Computed values

Task: estimate the LAK ΔSCF on r2SCAN geometries result for a Ru atom (bonded to 1 O at 2.14 Å and 9 Ru at 2.58 to 2.81 Å; in the electrode's outer plane) in a stack of amorphous Al2O3 between Ru(0001) electrodes (remark: atoms' shifts narrowly missed their lab check; one small model of the interface; the stack has a lower, rebuilt form).
Answer: ΔE$_{B}$(Ru 3d) relative to RuO$_{4}$ vapor (solid referred to the Fermi level, vapor to the vacuum level) -15.44 eV and shift in Ru 3d binding energy from its average over the electrode's interior ruthenium atoms -0.20 eV